Sc3S2 (space group R-3m) | r²SCAN | K<sub>0</sub>: 89 GPa
orthorhombic Bi2 Fe4 O9 (space group Pbam) | r2SCANh | magnetic moment per atom: 0.00 Bohr magnetons per atom